- BCl3 on bare, buckled-dimer Si0.5Ge0.5(100) with p(2×2) periodicity, 0.82 intact molecules per nm²: RPBE-D3//r²SCAN+rVV10 (remark: the same calculation in r2SCAN+rVV10 missed its lab check; one random arrangement of the alloy; at best metastable, as a reacted form is lower in r2SCAN+rVV10) adsorption energy, defined as E(adsorbate/surface) − E(surface) − E(free adsorbate) -0.38 eV
- the gas-phase protolysis Ru(EtCp)(dmpd) + HCOOH → Ru(EtCp)(HCOO) + Hdmpd, Hdmpd: 2,4-dimethyl-1,3-pentadiene, dmpd: 2,4-dimethylpentadienyl: ωB97X-D3(BJ) molar reaction entropy Δ_rS at T = 298 K and p = 1 bar 65.1 J/(mol K), zero-point energy difference (products minus reactants) -7.0 kJ/mol
- amorphous In-Ga-Zn-O (In:Ga:Zn = 10:1:1), O atom (bonded to 4 In; to 3 In without the defect; 2.66 Å from the defect) at interstitial H (charge -1; as H on metal; nearest metals In at 1.8 Å, In at 2.1 Å, In at 2.8 Å, In at 2.8 Å and In at 2.8 Å): LAK on r²SCAN geometries (remark: such values missed their lab check; a learned potential made the glass; usually not the lowest form at this charge) ¹⁷O C_Q 2.57 MHz
- decomposition of adsorbed CHNH2 to adsorbed NH2 and adsorbed CH on Al/Rh-terminated RhAl(110): rev-vdW-DF2 d_TS(C-N), breaking bond 2.31 Å, magnitude of the TS imaginary frequency with the slab atoms held fixed 237 cm-1, net Bader charge of the adsorbate at the transition state -0.93 e, ZPE correction to the forward barrier -0.14 eV